Calculated properties

HfCp(NMe2)3 adsorbed on aminated monoclinic HfO2(001), with 3.8 bridging NH2 and 3.8 bridging OH per nm² (intact molecule, surface coverage 0.95 nm^-2) was studied in r2SCAN+rVV10 (remark: the surface is metastable, as it has a lower form), where its deformation energy of the surface equals 0.01 eV, its deformation energy of the adsorbate equals 0.02 eV, its interaction energy of the deformed adsorbate and surface equals -1.07 eV and its nonlocal dispersion term of the adsorption energy equals -0.76 eV. octafluorocyclobutane adsorbed on GaN(0001), with NH2 on three in four of the top Ga atoms and NH3 on the rest (intact molecule, surface coverage 0.95 nm^-2) was studied in r2SCAN+rVV10 (remark: the slab has an unscreened polarization field), where its deformation energy of the surface equals 0.00 eV, its deformation energy of the adsorbate equals 0.01 eV, its interaction energy of the deformed adsorbate and surface equals -0.41 eV and its nonlocal dispersion term of the adsorption energy equals -0.27 eV. GaMe3 adsorbed on amorphous Si3N4 with 4.3 F and 4.3 NH per nm² (intact molecule, surface coverage 0.86 nm^-2) was studied in r2SCAN+rVV10 (remark: one small patch, and a learned potential made the glass; the surface is metastable, as it has a lower form), where its deformation energy of the surface equals 0.15 eV, its deformation energy of the adsorbate equals 0.14 eV, its interaction energy of the deformed adsorbate and surface equals -1.07 eV and its nonlocal dispersion term of the adsorption energy equals -0.32 eV. Within r2SCAN+rVV10, CF2 on Si(111) whose top Si atoms each carry one OH (intact molecule, surface coverage 0.87 nm^-2) (remark: an idealized termination; at best metastable, as a reacted form is lower in r2SCAN+rVV10) is found to have a deformation energy of the surface of 0.07 eV, a deformation energy of the adsorbate of 0.00 eV, an interaction energy of the deformed adsorbate and surface of -0.53 eV, a nonlocal dispersion term of the adsorption energy of -0.13 eV, a zero-point energy change on adsorption of 0.05 eV and a highest harmonic wavenumber of the adsorbate of 1232 cm-1.